Formula  System  Method  Remark  d(Al–C) at the transition state for the bond being cleaved [Å]  Magnitude of the imaginary frequency at the transition state in the rigid-slab approximation [cm^-1]  Transition-state net Bader charge of the adsorbate [e]  ZPVE correction to the forward barrier height [eV]
splitting of Al(C2H5)Cl2* into AlCl2* + C2H5* on the mixed aluminum/ruthenium-terminated RuAl(110) surface  -  rev-vdW-DF2  -  2.32  110  0.10  -0.01
AlH(CH3)2* → AlH(CH3)* + CH3* on Cl-precovered (6.6 nm⁻²) Al/Co-terminated CoAl(110)  0.91 nm² cell  rev-vdW-DF2  the barrier may be too high, as the path starts above the reactants' lowest state; further bonds break past the saddle  2.61  34  0.29  -0.04
surface reaction AlH(CH3)2_ads → AlH(CH3)_ads + CH3_ads on Ni2Al3(10-11), Al termination  -  rev-vdW-DF2  -  2.40  87  -0.95  -0.01
Al(C2H5)3Br* → Al(C2H5)2Br* + C2H5* step on Al-terminated D0₂₃ ZrAl3(110)  -  rev-vdW-DF2  -  2.98  20  -0.84  0.01